Simulation summary

- diamond cubic Si (Fd-3m), complex of tin at a substitutional site and the carbon interstitial, charge 0, Cs symmetry, local vibrational mode: the 2nd highest of 3: DFT-r2SCAN harmonic vibrational frequency shift on substituting ¹³C for the defect's ¹²C -25.3 cm-1, change in harmonic wavenumber when one silicon-28 atom 1.74 Å from the defect's carbon is replaced by silicon-30 -5.4 cm-1
- m-HfO2, boron interstitial, charge +3, C1 symmetry, local vibrational mode: the 2nd highest of 3: DFT-r2SCAN (remark: its lab check passed, but had no case like this; the structure may be metastable in r2SCAN) harmonic vibrational frequency shift on substituting ¹⁰B for the defect's ¹¹B 38.9 cm-1
- low quartz (SiO2), complex of substitutional boron on the silicon site and substitutional carbon on the silicon site, charge 0, C1 symmetry, local vibrational mode: the 5th highest of 6, in a phonon gap: DFT-r2SCAN (remark: its lab check passed, but had no case like this) harmonic vibrational frequency shift on substituting ¹⁰B for the defect's ¹¹B 7.1 cm-1
- wurtzite GaN (P63mc), interstitial F, charge +1, C1 symmetry, local vibrational mode: the highest of 2, mainly a stretch of N-F: DFT-r2SCAN (remark: may lie within the host's longitudinal optical band) harmonic ¹⁴N → ¹⁵N isotope shift for an N atom 1.52 Å from the defect F atom -7.9 cm-1
- β-Si3N4, complex of substitutional magnesium on the silicon site and substitutional titanium on the silicon site, charge -2, C1 symmetry, local vibrational mode: the 2nd highest of 4, mostly of atoms other than the defect's Mg: DFT-r2SCAN (remark: may lie within the host's longitudinal optical band) harmonic ¹⁴N → ¹⁵N isotope shift for an N atom 1.94 Å from the defect Mg atom -27.5 cm-1
- 4H-SiC (P63mc), interstitial C next to interstitial O, 4H polytype, charge +2, Cs symmetry, local vibrational mode: the 5th highest of 6 found about its light atoms, mostly of atoms other than the defect's C and O, in a phonon gap: DFT-r2SCAN (remark: its lab check passed, but had no case like this; further local modes may be missing) harmonic isotopic shift Δν relative to ¹²C on ¹³C labeling of a single site 1.39 Å from the C of the defect -14.2 cm-1
- alpha-Al2O3 (R-3c), complex of substitutional carbon on the aluminum site and substitutional carbon on the aluminum site, charge -4, C1 symmetry, local vibrational mode: the 3rd highest of 5, mainly a stretch of O-C: DFT-r2SCAN (remark: its lab check passed, but had no case like this) ¹²C→¹³C isotope shift of the harmonic frequency with both defect C atoms substituted -23.8 cm-1, harmonic isotopic shift on replacing ¹⁶O with ¹⁸O at a site 1.36 Å from the defect's C -18.7 cm-1